r2SCAN+rVV10 predicts that Ta4C2N (P63/mmc) has an E_form of -0.85 eV atom⁻¹.

r²SCAN gives BiMgZnInO6 (R3) an E_form of -1.69 eV atom⁻¹.

r²SCAN predicts that Zr2Ta2GaB6 (P-6m2) has an E_form of -0.86 eV atom⁻¹.

r²SCAN gives Be3Ru4Si (P4/mmm) an E_form of -0.35 eV atom⁻¹.

r²SCAN predicts that Fe2Mn3B2 (I41/amd) has an E_form of -0.18 eV atom⁻¹.

r2SCAN+rVV10 gives SO2 (Aea2) an E_form of -1.07 eV atom⁻¹.

r²SCAN predicts that Zr3P (Pnma) has an E_form of -0.93 eV atom⁻¹.

r²SCAN predicts that Sn3Sr7O2 (Cmmm) has an E_form of -1.45 eV atom⁻¹.

r²SCAN gives GaAl3N4 (P-43m) an E_form of -1.37 eV atom⁻¹.

r2SCANh predicts that K2Rb2Ge9 (I4mm) has an E_form of -0.13 eV atom⁻¹.

r²SCAN predicts that alpha-WB (I41/amd) has an E_form of -0.38 eV atom⁻¹. As measured, it has a formation enthalpy of -63 kJ/mol, or -0.326 eV/atom (α, tetragonal Bg α-MoB-type, 298 K).

r²SCAN gives L21 InHfPd2 an E_form of -0.73 eV atom⁻¹.

r²SCAN predicts that orthorhombic CrB has an E_form of -0.42 eV atom⁻¹. In the lab, it shows a formation enthalpy of -75.31 kJ/mol (298 K).

r²SCAN gives CoNb8Si3 (P4/mcc) an E_form of -0.49 eV atom⁻¹.

r²SCAN predicts that CaErIr2 (P4/mmm) has an E_form of -0.60 eV atom⁻¹.

r²SCAN predicts that Ti2ScC3 (I4/mmm) has an E_form of -0.71 eV atom⁻¹.

r²SCAN gives Ta5N8F (C2/m) an E_form of -1.45 eV atom⁻¹.

r²SCAN gives Ta5Ti3C4 (P21) an E_form of -0.70 eV atom⁻¹.

r2SCAN+rVV10 gives SnCuLa (P63/mmc) an E_form of -0.68 eV atom⁻¹.

r²SCAN predicts that Ni9Ge2Si (P-3m1) has an E_form of -0.31 eV atom⁻¹.

r2SCAN+rVV10 predicts that GaInTeO6 (P321) has an E_form of -1.63 eV atom⁻¹.

r²SCAN gives Lu2Hf4Ga3N3 (Cmcm) an E_form of -1.26 eV atom⁻¹.

r²SCAN gives TlInO4H2 (Pm) an E_form of -1.23 eV atom⁻¹.

r2SCAN+rVV10 predicts that InGeSbO6 (P321) has an E_form of -1.84 eV atom⁻¹.